Simulation summary

## first intermediate of Si-N bond cleavage by H3PO4 in the silicon nitride cluster model SiF3-N(SiH3)2 in water, 2 further explicit waters, etchant at 1 mol/L, associative path; at this point: adduct
B3LYP-D4/C-PCM results
Si(central)–N(leaving) bond length: 1.723 Å
Si–O bond distance (new bond): 1.749 Å
angle between the newly bound group and the leaving group at the reaction center: 122 deg

## gallium zinc oxide (amorphous, 1 Ga per 2 Zn), O atom (bonded to 1 Ga and 2 Zn; 3.78 Å from the defect) at interstitial H (charge -1; as a hydroxyl; nearest metals Zn at 2.5 Å, Ga at 2.5 Å, Zn at 2.6 Å, Zn at 2.7 Å and Zn at 3.0 Å)
LAK on r2SCAN geometries results
remark: such values missed their lab check; a learned potential made the glass; metals trap two of the electrons, and in HSE06 such forms are almost never as stable as charge +1; includes a lasting rearrangement of the glass
¹⁷O NMR quadrupolar coupling parameter C_Q: 3.57 MHz